FeCr2O4 (space group Fd-3m)
functional: rSCAN
net magnetic moment: 0.3 μB/atom
expt.: saturation moment per atom = 0.12 μB (spinel)

ordered CdSe0.5Te0.5 (space group #160)
functional: SevenNet-0 (machine-learned potential)
shear modulus (Hill average): 9.49 GPa
Young's modulus (Hill average): 26.17 GPa
energy relative to the P3m1 structure: -0.11 meV/atom
Poisson's ratio (Hill average): 0.379
longitudinal speed of sound in a polycrystal: 2.998 km/s
transverse speed of sound in a polycrystal: 1.325 km/s

Tl2AuNiBi2 (space group Pna21)
functional: DFT (PBE)
volume: 26 Å³/atom

NbAg3Se4 (space group #215)
functional: PET-OMAD-S (machine-learned potential)
volume: 28 Å³/atom

TaPb2AlO6 (space group #25)
functional: HSEsol
calculated band gap: 2.5 eV

dinickel germanide (space group #194)
functional: DFT (PBEsol)
volume: 11 Å³/atom

tantalum metal (space group #229)
functional: PBE+SOC
density of states within about 0.2 eV of the Fermi level: 1.407 states/eV per atom
mean Fermi velocity: 5.722 10⁵ m/s

Sn2Zn3Pt3 (space group #6)
functional: PET-OMat-S (machine-learned potential)
bulk modulus: 91 GPa

InZnAlO4 (space group #160)
functional: DFT (r2SCAN)
hole mass (harmonic mean over directions): 2.202 m_e

GaIn2Sb3 (space group #44)
functional: SevenNet-0 (machine-learned potential)
remark: without LO-TO splitting
highest zone-center phonon frequency: 170 cm-1

AlGaIn2O6 (space group #146)
functional: DFT (PBEsol)
lowest optical phonon at the zone centre (negative if imaginary): 138.2 cm⁻¹
mean electronic relative permittivity: 4.434
long-wavelength refractive index (mean over directions): 2.106
birefringence (extraordinary less ordinary index): -0.069

VZrHf2N4 (space group #25)
functional: DFT (PBEsol)
remark: doubtful
density of states within about 0.2 eV of the Fermi level: 0.462 states/eV per atom